Computed values

According to HSEsol, a (10-10) film of MgSc3In2 (about 9 Å thick ({211} on the underlying cubic axes), with Al for the outermost In) has a workfunction of 3.70 eV.
At the hybrid DFT (HSE06) level, O_{i}^{0} in Y3Zn11 intermetallic (C2/m) (28-atom cell, Y-rich) (remark: doubtful: it includes the strain energy of another functional's geometry) shows a formation energy of -3.11 eV.
According to hybrid DFT (HSE06), lanthanum niobium manganese germanide (LaNbMnGe2) (I-4m2) has a DOS within ~0.2 eV of EF of 0.290 states/eV per atom, a spin polarization near EF of -37.91 % and a largest single-site spin moment (m_max) of 4.025 μB.
According to HSEsol, the (010) facet of iridium manganese telluride (Ir2MnTe6) (C2/m) (5.9 Å film) has a largest single-site spin moment (m_max) of 4.364 μB.
According to DFT (PBEsol), francium osmium fluoride (FrOsF6) (R-3) has a bulk modulus B0 of 8 GPa.
At the N12 level, a (100) film of Ag2Sn (about 7 Å thick, with Bi for the outermost Sn) shows a workfunction of 3.88 eV.
According to DFT (PBEsol), a thin (100)-oriented layer of Ni2AgSn intermetallic (about 9 Å thick ({0001} on the underlying hexagonal axes)) has a workfunction of 4.73 eV.
At the PBEsol+D3(BJ) level, Au_{Zn} (site 2 of 5) in magnesium zinc telluride (MgZn5Te6) (P3m1) (1 in 15) (remark: doubtful: it includes the strain energy of another functional's geometry) shows a substitution energy of 1.37 eV.
According to BEEF-vdW, Nb_{Ta}^{0} in ordered Ta0.5Nb0.5Ru2Co (P4/mmm) (32-atom cell, from the pure elements) (remark: doubtful: it includes the strain energy of another functional's geometry) has a formation energy of 0.19 eV.
According to MS0, KFr3Br2Cl2 (Cmmm) has a cell volume per atom of 45.0 A^3/atom.
At the DFT (LDA) level, the (100) facet of Pt4Pd3 intermetallic (Immm) (4.1 Å film) shows a workfunction of 5.19 eV.
According to r2SCAN+D3(BJ), an ultrathin sheet of BiSbSeTe2 (Cm) (2 layers) has a mean nearest-neighbour distance of 2.994 angstrom, a thickness between the outermost atoms of 17.44 angstrom and an average interlayer spacing of 10.23 angstrom.
At the rMS-RPBEl level, C_{Si} in modified spinel Mg2SiO4 (1 in 8) (remark: doubtful: it includes the strain energy of another functional's geometry) shows a substitution energy of 6.08 eV.
According to DFT (PBEsol), a thin (110)-oriented layer of YNiCu intermetallic (about 9 Å thick (on the ordered crystal's own axes), with Au for the outermost Cu) has a mean nearest-neighbour distance of 2.463 angstrom, a thickness between the outermost atoms of 8.095 angstrom and a minimum distance d_min from a substitution site to any atom in the rest of the slab of 2.467 angstrom.
According to DFT (r2SCAN), Pt_{Ir} in magnesium iridium phosphide (MgIrP) (P21/c) (25% Pt) has a lattice constant a of 5.332 angstrom, a unit-cell edge length b of 5.176 angstrom, a unit cell dimension c of 7.577 angstrom, a ⟨dNN⟩ (dopant site, 3-fold coordination) of 2.369 angstrom and an atomic volume change ΔΩ/Ω0 of 0.875 %.
According to PBEsol+D3, a sheet of GaAlSeS (P3m1) (2 layers) has a theoretical smallest valence-to-conduction band gap at the same k-point of 1.994 eV.
According to DFT (LDA), the (10-10) surface of Sc2Zn3Al (P63/mmc) (13.6 Å film) has a workfunction of 3.73 eV.
According to rVV10, Sb substituting for Mo in W3MoS3Se5 (Pm) (1 in 4) has a substitution energy of 4.46 eV.
According to BEEF-vdW, In_{Ga}^{0} in GaIn2AsSb2 (P-4m2) (24-atom cell) has a theoretical HOMO-LUMO energy gap ΔEHL of 0.000 eV.
At the MACE-MPA-0 (machine-learned potential) level, yttrium platinum palladium boride (Y2Pt2Pd4B) (I4/mmm) (remark: doubtful: the cell is unstable against strain in DFT) shows a GH of 47.97 GPa, a Hill-averaged Young's modulus of 130.9 GPa, an elastic tensor component C11 of 226.8 GPa, an elastic tensor component C12 of 136.0 GPa, an elastic tensor component C13 of 122.5 GPa and an elastic tensor component C33 of 230.9 GPa.
At the MGGAC level, N_{i}^{0} in ZnHf4N2S (P-6m2) (32-atom cell) shows a DOS within ~0.4 eV of EF of 0.270 states/eV per atom.
At the r2SCAN+rVV10 level, a neutral Sn vacancy (next to 3 Se) in Sn3Ge5Se5Te3 (Pm) (32-atom cell, from the pure elements) (remark: doubtful: it includes the strain energy of another functional's geometry) shows a formation energy of 2.11 eV.
According to DFT (PBEsol), the (11-20) surface of ZnHfN2 (P3m1) (6.5 Å film) has an electron affinity (EA) of 2.35 eV.
According to DFT (r2SCAN), LuNiPb intermetallic (P-62m) has a theoretical VBM–CBM gap of 0.00 eV.
At the DFT (LDA) level, the (110) facet of MgNbCo2 intermetallic (Fm-3m) (8.4 Å film) shows a workfunction of 4.60 eV.
According to hybrid DFT (HSE06), Si substituting for Ga in MnGa2SbO8 (Cmmm) (1 in 4) has a cell spin magnetic moment of 5 μB and a largest single-site spin moment (m_max) of 2.937 μB.
According to DFT (r2SCAN), ordered Sc2Si1.5Ge0.5O7 (P1) has a hole effective mass mh* harmonically averaged over directions of 1.970 m₀ and a mixing energy relative to Sc2Si2O7 and Sc2Ge2O7 in the P21/c structure of 4.404 meV/atom.
According to vdW-DF3-opt1, Zn_{Sc}^{0} (8-fold site) in Sc4Zn3Al intermetallic (R-3m) (32-atom cell, from the pure elements) (remark: doubtful: it includes the strain energy of another functional's geometry) has a formation energy of 1.00 eV.
According to DFT (LDA), Al2InAs2Sb (I-4m2) has a theoretical largest eigenvalue gap in the neighborhood of the Fermi level of 0.512 eV and a theoretical HOMO-LUMO energy gap ΔEHL of 0.512 eV.
At the DFT (PBEsol) level, Va_{V}^{0} (site 1 of 2) in vanadium tungsten nitride (V2W3N5) (Cm) (30-atom cell, from the pure elements) shows a formation energy of 0.94 eV.
According to DFT (r2SCAN), Te_{Se} (site 2 of 7) in beryllium cadmium zinc selenide (Be3Cd2Zn2Se7) (Cm) (1 in 21) has a lattice constant a of 6.832 angstrom, a unit-cell edge length b of 3.945 angstrom, a unit cell dimension c of 23.14 angstrom, a ⟨dNN⟩ (dopant site, 4-fold coordination) of 2.527 angstrom and an atomic volume change ΔΩ/Ω0 of 1.156 %.
According to hybrid DFT (HSE06), v_{Sb}^{0} (site 1 of 7) in indium aluminum antimonide (In6AlSb7) (P1) (28-atom cell, from the pure elements) (remark: doubtful: it includes the strain energy of another functional's geometry) has a formation energy of 2.88 eV.